Simulation summary

| compound | space group | system | method | remark | result |
|---|---|---|---|---|---|
| periclase (magnesium oxide) | - | gallium substitutional on magnesium, lowest-energy configuration for each charge state | HSE06 | not checked against measurements | (+1/-1) charge transition level above the VBM at -1.5% hydrostatic volume change 5.813 eV; (+1/-1) charge transition level above the VBM at +1.5% hydrostatic volume change 5.575 eV; CTL (+1/-1) referenced to the valence band edge, -2% in-plane biaxial strain on (001) 5.867 eV; CTL (+1/-1) referenced to the valence band edge, +2% in-plane biaxial strain on (001) 5.458 eV; defect level E(+1/-1) − E_v, uniaxially stressed along [110] to -1% strain 5.711 eV; defect level E(+1/-1) − E_v, uniaxially stressed along [110] to +1% strain 5.595 eV |
| baddeleyite-type hafnium oxide | - | ruthenium substitutional on hafnium, lowest-energy configuration for each charge state | HSE06 | the supercell may bias an open shell's anisotropy; not checked against measurements | (+1/0) charge transition level above the VBM at -1.5% hydrostatic volume change 1.790 eV; (+1/0) charge transition level above the VBM at +1.5% hydrostatic volume change 1.789 eV; CTL (+1/0) referenced to the valence band edge, -2% in-plane biaxial strain on (001) 1.927 eV; CTL (+1/0) referenced to the valence band edge, +2% in-plane biaxial strain on (001) 1.716 eV; defect level E(+1/0) − E_v, uniaxially stressed along [100] to -1% strain 1.814 eV; defect level E(+1/0) − E_v, uniaxially stressed along [100] to +1% strain 1.743 eV |
| c-silicon | - | rhodium at an interstitial site, lowest-energy configuration for each charge state | HSE06 | - | (+1/0) charge transition level above the VBM at -1.5% hydrostatic volume change 0.167 eV; (+1/0) charge transition level above the VBM at +1.5% hydrostatic volume change 0.185 eV; CTL (+1/0) from the valence band edge at -1% strain, [110] uniaxial loading, most favourable orientation 0.068 eV; CTL (+1/0) from the valence band edge at +1% strain, [110] uniaxial loading, most favourable orientation 0.129 eV |
| wurtzite aluminum nitride | - | magnesium substitutional on aluminum adjacent to a nitrogen-site vacancy, lowest-energy configuration for each charge state | HSE06 | not checked against measurements | (+1/0) charge transition level above the VBM at -1.5% hydrostatic volume change 1.341 eV; (+1/0) charge transition level above the VBM at +1.5% hydrostatic volume change 1.504 eV; CTL (+1/0) referenced to the valence band edge, -2% in-plane biaxial strain on (001) 1.433 eV; CTL (+1/0) referenced to the valence band edge, +2% in-plane biaxial strain on (001) 1.430 eV; CTL (+1/0) from the valence band edge at -1% strain, [100] uniaxial loading, most favourable orientation 1.427 eV; CTL (+1/0) from the valence band edge at +1% strain, [100] uniaxial loading, most favourable orientation 1.427 eV |
| quartz (silica) | #154 | oxygen self-interstitial, lowest-energy configuration for each charge state | HSE06 | the supercell may bias an open shell's anisotropy; not checked against measurements | (-1/-2) charge transition level above the VBM at -1.5% hydrostatic volume change 4.466 eV; (-1/-2) charge transition level above the VBM at +1.5% hydrostatic volume change 4.337 eV; CTL (-1/-2) referenced to the valence band edge, -2% in-plane biaxial strain on (001) 4.694 eV; CTL (-1/-2) from the valence band edge at -1% strain, [100] uniaxial loading, most favourable orientation 4.487 eV; CTL (-1/-2) from the valence band edge at +1% strain, [100] uniaxial loading, most favourable orientation 4.345 eV |
| 4H-silicon carbide | - | boron substitutional on carbon adjacent to a nitrogen substitutional on carbon, lowest-energy configuration for each charge state | HSE06 | its two charges lie on unlike sites or axes; not checked against measurements | (+1/0) charge transition level above the VBM at -1.5% hydrostatic volume change 0.296 eV; (+1/0) charge transition level above the VBM at +1.5% hydrostatic volume change 0.286 eV; CTL (+1/0) referenced to the valence band edge, -2% in-plane biaxial strain on (001) 0.317 eV; CTL (+1/0) referenced to the valence band edge, +2% in-plane biaxial strain on (001) 0.119 eV; CTL (+1/0) from the valence band edge at -1% strain, [100] uniaxial loading, most favourable orientation 0.303 eV; CTL (+1/0) from the valence band edge at +1% strain, [100] uniaxial loading, most favourable orientation 0.281 eV |
| IGZO | #10 | nitrogen at an interstitial site, chemically ordered cations, lowest-energy relaxed structure in each charge state | HSE06 | the supercell may bias an open shell's anisotropy; not checked against measurements | (+2/0) charge transition level above the VBM at -1.5% hydrostatic volume change 1.870 eV; (+2/0) charge transition level above the VBM at +1.5% hydrostatic volume change 1.959 eV; CTL (+2/0) referenced to the valence band edge, -2% in-plane biaxial strain on (001) 1.999 eV; CTL (+2/0) referenced to the valence band edge, +2% in-plane biaxial strain on (001) 1.872 eV; defect level E(+2/0) − E_v, uniaxially stressed along [100] to -1% strain 1.890 eV; defect level E(+2/0) − E_v, uniaxially stressed along [100] to +1% strain 1.940 eV |
| β-gallium oxide | #12 | nitrogen substitutional on oxygen, lowest-energy configuration for each charge state | HSE06 | the supercell may bias an open shell's anisotropy; its two charges lie on unlike sites or axes; not checked against measurements | (0/-1) charge transition level above the VBM at -1.5% hydrostatic volume change 2.503 eV; (0/-1) charge transition level above the VBM at +1.5% hydrostatic volume change 2.447 eV; CTL (0/-1) referenced to the valence band edge, -2% in-plane biaxial strain on (001) 2.494 eV; CTL (0/-1) referenced to the valence band edge, +2% in-plane biaxial strain on (001) 2.378 eV; defect level E(0/-1) − E_v, uniaxially stressed along [100] to -1% strain 2.487 eV; defect level E(0/-1) − E_v, uniaxially stressed along [100] to +1% strain 2.461 eV |
| beta-silicon nitride | - | platinum substitutional on silicon, lowest-energy configuration for each charge state | HSE06 | the supercell may bias an open shell's anisotropy; not checked against measurements | (0/-1) charge transition level above the VBM at -1.5% hydrostatic volume change 2.118 eV; (0/-1) charge transition level above the VBM at +1.5% hydrostatic volume change 2.021 eV; CTL (0/-1) referenced to the valence band edge, -2% in-plane biaxial strain on (001) 2.025 eV; CTL (0/-1) referenced to the valence band edge, +2% in-plane biaxial strain on (001) 2.024 eV; CTL (0/-1) from the valence band edge at -1% strain, [100] uniaxial loading, most favourable orientation 2.076 eV; CTL (0/-1) from the valence band edge at +1% strain, [100] uniaxial loading, most favourable orientation 2.087 eV |
| hexagonal lanthanum oxide | #164 | cobalt substitutional on lanthanum, lowest-energy configuration for each charge state | HSE06 | the supercell may bias an open shell's anisotropy; not checked against measurements | (-1/-2) charge transition level above the VBM at -1.5% hydrostatic volume change 4.274 eV; (-1/-2) charge transition level above the VBM at +1.5% hydrostatic volume change 4.130 eV; CTL (-1/-2) referenced to the valence band edge, -2% in-plane biaxial strain on (001) 4.555 eV; CTL (-1/-2) referenced to the valence band edge, +2% in-plane biaxial strain on (001) 3.742 eV; CTL (-1/-2) from the valence band edge at -1% strain, [100] uniaxial loading, most favourable orientation 4.192 eV; CTL (-1/-2) from the valence band edge at +1% strain, [100] uniaxial loading, most favourable orientation 4.147 eV |
| zinc-blende SiGe | - | germanium-site vacancy adjacent to fluorine at an interstitial site, ordered phase of the alloy, minimum-energy defect configuration at each q | HSE06 | the spin is unsure; not checked against measurements | (-1/-2) charge transition level above the VBM at -1.5% hydrostatic volume change 1.032 eV; (-1/-2) charge transition level above the VBM at +1.5% hydrostatic volume change 1.039 eV; CTL (-1/-2) from the valence band edge at -1% strain, [110] uniaxial loading, most favourable orientation 0.923 eV; CTL (-1/-2) from the valence band edge at +1% strain, [110] uniaxial loading, most favourable orientation 0.995 eV |
| α-gallium nitride | - | boron substitutional on gallium adjacent to a fluorine substitutional on nitrogen, lowest-energy configuration for each charge state | HSE06 | its two charges lie on unlike sites or axes; not checked against measurements | (+2/0) charge transition level above the VBM at -1.5% hydrostatic volume change 2.705 eV; (+2/0) charge transition level above the VBM at +1.5% hydrostatic volume change 2.762 eV; CTL (+2/0) referenced to the valence band edge, -2% in-plane biaxial strain on (001) 2.213 eV; CTL (+2/0) from the valence band edge at -1% strain, [100] uniaxial loading, most favourable orientation 2.649 eV; CTL (+2/0) from the valence band edge at +1% strain, [100] uniaxial loading, most favourable orientation 2.800 eV |
| zinc-blende gallium phosphide | - | oxygen substitutional on phosphorus adjacent to hydrogen at an interstitial site, lowest-energy configuration for each charge state | HSE06 | not checked against measurements | (+2/0) charge transition level above the VBM at -1.5% hydrostatic volume change 0.554 eV; (+2/0) charge transition level above the VBM at +1.5% hydrostatic volume change 0.697 eV; CTL (+2/0) from the valence band edge at -1% strain, [110] uniaxial loading, most favourable orientation 0.535 eV; CTL (+2/0) from the valence band edge at +1% strain, [110] uniaxial loading, most favourable orientation 0.591 eV |
| cubic boron nitride | - | nickel substitutional on boron, lowest-energy configuration for each charge state | HSE06 | not checked against measurements | (+1/0) charge transition level above the VBM at -1.5% hydrostatic volume change 0.172 eV; (+1/0) charge transition level above the VBM at +1.5% hydrostatic volume change 0.132 eV; charge transition level ε(+1/0) relative to the VBM at -2% biaxial strain in the (001) plane, most favorable defect orientation 0.173 eV; charge transition level ε(+1/0) relative to the VBM at +2% biaxial strain in the (001) plane, most favorable defect orientation 0.076 eV; CTL (+1/0) from the valence band edge at -1% strain, [110] uniaxial loading, most favourable orientation 0.169 eV; CTL (+1/0) from the valence band edge at +1% strain, [110] uniaxial loading, most favourable orientation 0.126 eV |
| monoclinic ZrO2 | P21/c | Ru on Zr's site, in its lowest form at each charge | HSE06 | the supercell may bias an open shell's anisotropy; not checked against measurements | (+1/0) charge transition level above the VBM at -1.5% hydrostatic volume change 1.908 eV; (+1/0) charge transition level above the VBM at +1.5% hydrostatic volume change 1.916 eV; CTL (+1/0) referenced to the valence band edge, -2% in-plane biaxial strain on (001) 2.063 eV; CTL (+1/0) referenced to the valence band edge, +2% in-plane biaxial strain on (001) 1.834 eV; defect level E(+1/0) − E_v, uniaxially stressed along [100] to -1% strain 1.933 eV; defect level E(+1/0) − E_v, uniaxially stressed along [100] to +1% strain 1.875 eV |